Within AM05, zinc tin selenide (Zn3SnSe4) [I-42m] is found to have a direction-averaged hole mass mh (harmonic mean) of 0.627 m₀. Within PBEsol, Ba3PCl3 [Pm-3m] is found to have a direction-averaged hole mass mh (harmonic mean) of 0.336 m₀, a GH of 17.84 GPa, a Young's modulus (Voigt–Reuss–Hill average) of 45.22 GPa, an elastic stiffness constant C11 of 78.14 GPa and an elastic stiffness constant C12 of 9.48 GPa. K2CdGeO4 [I-4] was studied in r2SCAN (remark: doubtful), where its direction-averaged hole mass mh (harmonic mean) equals 5.070 m₀. Within r2SCAN, K3Sc3Se2STe3 [Cm] is found to have a direction-averaged hole mass mh (harmonic mean) of 0.367 m₀, a maximum zone-centre phonon frequency ω_max of the modelled cell of 273.0 cm-1 and an enthalpy of mixing ΔH_mix from the R3m end members KScSeTe and KScSTe of 0.741 meV atom⁻¹. ZrTeSe4 [C2/m] was studied in optB88-vdW, where its direction-averaged hole mass mh (harmonic mean) equals 0.138 m₀. lanthanum indium copper oxide (LaInCu2O4) [P-3m1] was studied in AM05 (remark: doubtful: the gap is so narrow that the bands may be inverted), where its direction-averaged hole mass mh (harmonic mean) equals 1.874 m₀. Within MGGAC, Ca2SnTe3 [Immm] is found to have a direction-averaged hole mass mh (harmonic mean) of 0.317 m₀. Within PBEsol+U+D3(BJ)-ATM, magnesium zirconium oxide (Mg6ZrO8) [Fm-3m] (remark: doubtful) is found to have a direction-averaged hole mass mh (harmonic mean) of 1.968 m₀.